rVV10 gives Cr4SeS7 (space group Cm) an average nearest-neighbor distance around S (CN = 3) of 2.314 angstrom and an average nearest-neighbor distance around Se (CN = 3) of 2.444 angstrom.

r2SCAN+D3(BJ) predicts that Pt2TeSSe2 (space group C2/m) has an average nearest-neighbor distance around S (CN = 3) of 2.414 angstrom and an average nearest-neighbor distance around Te (CN = 3) of 2.672 angstrom.

r2SCAN+D3(BJ) predicts that monoclinic Ga$_{4}$SeS$_{5}$ (space group No. 8) has an average nearest-neighbor distance around S (CN = 3) of 2.393 angstrom and an average nearest-neighbor distance around Se (CN = 3) of 2.434 angstrom.

r2SCAN+D3(BJ) gives monoclinic In$_{4}$Se$_{3}$S (space group No. 6) an average nearest-neighbor distance around S (CN = 3) of 2.543 angstrom and an average nearest-neighbor distance around Se (CN = 3) of 2.638 angstrom.

r2SCAN predicts that monoclinic CsAcSeS (space group No. 10) has an average nearest-neighbor distance around S (CN = 3) of 3.042 angstrom and an average nearest-neighbor distance around Se (CN = 3) of 3.126 angstrom.

HSE06 gives monoclinic PbZn$_{3}$TeS$_{3}$ (space group No. 6) an average nearest-neighbor distance around S (CN = 3) of 2.428 angstrom.

r2SCAN+D3(BJ) gives monoclinic Hf$_{2}$ZrTe$_{4}$SSe (space group No. 8) an average nearest-neighbor distance around S (CN = 3) of 2.552 angstrom and an average nearest-neighbor distance around Te (CN = 3) of 2.886 angstrom.

r2SCAN+rVV10 predicts that monoclinic Pt$_{3}$TeS$_{2}$Se$_{3}$ (space group No. 8) has an average nearest-neighbor distance around S (CN = 3) of 2.424 angstrom.

r2SCAN+D3(BJ) gives monoclinic As$_{2}$SSe$_{2}$ (space group No. 12) an average nearest-neighbor distance around S (CN = 3) of 2.472 angstrom.

rVV10 predicts that monoclinic Cr$_{4}$Se$_{5}$S$_{3}$ (space group No. 8) has an average nearest-neighbor distance around S (CN = 3) of 2.316 angstrom and an average nearest-neighbor distance around Se (CN = 3) of 2.455 angstrom.

r2SCAN+rVV10 predicts that monoclinic Mo$_{3}$TeS$_{2}$Se$_{3}$ (space group No. 8) has an average nearest-neighbor distance around S (CN = 3) of 2.403 angstrom and an average nearest-neighbor distance around Te (CN = 3) of 2.716 angstrom.

HSE06+D3 predicts that monoclinic Au$_{2}$Al$_{2}$SeS$_{3}$ (space group No. 6) has an average nearest-neighbor distance around S (CN = 3) of 2.292 angstrom and an average nearest-neighbor distance around Se (CN = 3) of 2.419 angstrom.

r2SCAN+rVV10 gives monoclinic W$_{4}$Se$_{3}$STe$_{4}$ (space group No. 6) an average nearest-neighbor distance around S (CN = 3) of 2.431 angstrom and an average nearest-neighbor distance around Se (CN = 3) of 2.548 angstrom.

r2SCAN predicts that Zn4Se3SF4 (space group P1) has an average nearest-neighbor distance around S (CN = 3) of 2.293 angstrom.

HSE06 gives monoclinic Li$_{2}$PbGeS$_{3}$Se (space group No. 8) an average nearest-neighbor distance around S (CN = 3) of 2.378 angstrom.

r2SCAN+D3(BJ) predicts that HfZr2Se3S3 (space group P1) has an average nearest-neighbor distance around S (CN = 3) of 2.555 angstrom.

HSE06 predicts that monoclinic AgInGa$_{4}$Te$_{3}$SSe$_{4}$ (space group No. 8) has an average nearest-neighbor distance around S (CN = 3) of 2.424 angstrom and an average nearest-neighbor distance around Te (CN = 3) of 2.703 angstrom.

HSE06 predicts that triclinic MgGaAlSeS$_{2}$Te (space group No. 1) has an average nearest-neighbor distance around S (CN = 3) of 2.355 angstrom.

HSE06 gives monoclinic Sn$_{4}$Se$_{5}$S$_{3}$ (space group No. 8) an average nearest-neighbor distance around S (CN = 3) of 2.587 angstrom and an average nearest-neighbor distance around Se (CN = 3) of 2.698 angstrom.

r2SCAN+D3(BJ) gives monoclinic In$_{2}$SeS (space group No. 10) an average nearest-neighbor distance around S (CN = 3) of 2.533 angstrom and an average nearest-neighbor distance around Se (CN = 3) of 2.635 angstrom.

r2SCAN predicts that triclinic Ga$_{4}$Se$_{2}$TeS$_{3}$ (space group No. 1) has an average nearest-neighbor distance around S (CN = 3) of 2.349 angstrom.

HSE06 predicts that monoclinic Rb$_{3}$Cr$_{3}$TeS$_{5}$ (space group No. 8) has an average nearest-neighbor distance around S (CN = 3) of 2.478 angstrom and an average nearest-neighbor distance around Te (CN = 3) of 2.715 angstrom.

r2SCAN+rVV10 predicts that WMoTeS2Se (space group Pm) has an average nearest-neighbor distance around S (CN = 3) of 2.416 angstrom and an average nearest-neighbor distance around Te (CN = 3) of 2.711 angstrom.